Calculated properties

B2 RhTi in Pm3̄m, cubic
functional: r²SCAN
density: 8.448 g/cm³
mean distance to the nearest neighbour: 2.680 Å
lattice constant a: 3.095 Å
mean distance from the Ti site to its 8 nearest neighbours: 2.680 Å
experiment: a = 3.126 Å (CsCl type, 1273 K, X-ray diffraction); RhTi (phase not stated): density 8.31 g/cm³

MgNTa₃ in Cmcm, orthorhombic
functional: r²SCAN
density: 12.41 g/cm³
mean distance to the nearest neighbour: 2.275 Å
lattice constant a: 2.964 Å
lattice constant b: 11.29 Å
lattice constant c: 9.295 Å
mean distance from the Mg site to its 8 nearest neighbours: 2.928 Å

CCr₂N in Ama2, orthorhombic
functional: r²SCAN
density: 6.596 g/cm³
mean distance to the nearest neighbour: 2.022 Å
lattice constant a: 5.154 Å
lattice constant b: 9.372 Å
lattice constant c: 5.421 Å

AgPt₇ in Fm3̄m, cubic
functional: r²SCAN
density: 19.83 g/cm³
mean distance to the nearest neighbour: 2.794 Å
lattice constant a: 7.902 Å
mean distance from the Pt site to its 12 nearest neighbours: 2.794 Å